First-principles data

compound, space group, case, measured, theory, remark, result
monoclinic C5 Hf3 Ta2, C2/m, -, -, MS1, -, density of states within about 0.4 eV of the Fermi level 0.250 states/eV per atom
cubic cadmium(II) oxide, Fm-3m, "substitutional Ga impurity at the Cd site, on 1 of 16 sublattice sites", -, HSE, -, density of states within about 0.4 eV of the Fermi level 0.034 states/eV per atom
cubic Ni1 Pt1 V6, Pm-3, "neutral antisite Ni on the vanadium sublattice, 32-atom supercell", -, r²SCAN, -, mean outward shift of the defect site's first shell of neighbours -0.008 Å; largest shift of a host atom 0.069 Å
InSn, I41/amd, "(110) surface, 8.6 Å film", -, GGA-PBEsol, doubtful, density of states within about 0.2 eV of the Fermi level 0.508 states/eV per atom
EuI2, P21/c, "Te substituting for I (4-fold site), 1 in 16", -, GGA-PBEsol, -, substitution energy 0.87 eV
tetragonal Co1 Ge1 Mg1, P4/nmm, "substitutional Ir impurity at the Co site, on 1 of 8 sublattice sites", -, HISS, -, density of states within about 0.4 eV of the Fermi level 0.267 states/eV per atom
La2Pd2In, P4/mbm, "neutral La vacancy, 30-atom cell, from the pure elements", -, r²SCAN, -, defect formation energy 3.52 eV
hexagonal Al1 C1 Cr1 Hf1, P-6m2, "neutral Al self-interstitial, 32-atom supercell", -, HSE, -, density of states within about 0.4 eV of the Fermi level 0.243 states/eV per atom; spin polarisation near the Fermi level 9.30 %; largest spin moment on one atom 2.359 μB
BaGeAs2O8, C2/m, "neutral As vacancy, 36-atom cell", -, MGGAC, -, net spin moment of the cell 1.001 μB; largest spin moment on one atom 0.688 μB
tetragonal Ge1 Ti2, I4/mcm, -, -, rMS-RPBEl, doubtful: it includes the strain energy of another functional's geometry, energy of formation -0.62 eV per atom
triclinic H1 In1 S1, P-1, "neutral In vacancy, vs. pure elements, 24 atoms/cell", -, HSE06+D3(BJ), doubtful: it includes the strain energy of another functional's geometry, defect formation energy 3.31 eV
orthorhombic Ge2 Hf1 O8 Sn1, Imm2, "(100) surface, 9.8 Å thick film", -, DFT-LDA, -, ionization potential 7.43 eV
orthorhombic Pb4 Sn1 Te5, Immm, "(100) surface, 9.1 Å thick film", "Pb0.8Sn0.2Te (alloy, Fm-3m): band gap = 0.21 eV (300 K, p-type, electrolyte contact, near-surface region, capacitance-voltage extrapolation)", HSE, -, calculated band gap 1.22 eV
tetragonal Au1 V8, I4/mmm, "(101) surface, 8.7 Å thick film", -, GGA-PBEsol, -, calculated band gap 0.00 eV
VCoSi, R-3m, -, -, r2SCAN0, -, calculated widest gap near the Fermi level 1.427 eV; calculated gap between filled and empty levels 1.427 eV
tetragonal Al4 Co3 Ir1, P4/mmm, "neutral antisite Co on the Ir sublattice, vs. pure elements, 32 atoms/cell", -, MACE-MPA-0 (machine-learned potential), -, defect formation energy 0.73 eV